WTaSe₃Te [P3m1]
functional: r2SCAN+rVV10
remark: without LO-TO splitting
highest optical phonon frequency at Γ: 293 cm^-1